We ran AM05 on ZrPd2Ag [I4/mmm] and found that its formation energy from the elements is -0.58 eV/atom. When Zr3Cu3SiGe2 [P-62m] is calculated with optPBE-vdW, the formation energy from the elements is -0.53 eV/atom. We ran DFT (r2SCAN) on K4BeAs2 [R-3m] and found that its formation energy from the elements is -0.56 eV/atom. When ordered Cd0.2Hg0.6Zn0.2S [R3m] is calculated with AM05, the formation energy from the elements is -0.33 eV/atom. When Ag2ZnSnS4 [Pc] is calculated with r2SCAN+SOC, the formation energy from the elements is -0.51 eV/atom. We ran hybrid DFT (HSE06) on NbZr2TiN4 [Pmm2] and found that its formation energy from the elements is -1.60 eV/atom. We ran hybrid DFT (HSE06) on MgNbCu4 [F-43m] and found that its formation energy from the elements is 0.15 eV/atom. We ran DFT (LDA) on ordered Mg0.5Cd0.5S0.5Te0.5 [R3m] and found that its formation energy from the elements is -0.80 eV/atom.